First-principles data

r2SCAN meta-GGA run on Co at the Σ3 (112)[1-10] symmetric tilt grain boundary in fcc Cu, substituting for Cu, 6.39 solute atoms per nm² (remark: the solute's site lies off the boundary plane) finished: shortest Co-Cu distance = 2.45 Å, shortest Co-Co distance = 2.53 Å, Bader charge of the Co solute = 0.18 e, expansion normal to the boundary, relative to the clean one = 0.03 Å, magnetic moment of the Co solute = 1.87 μB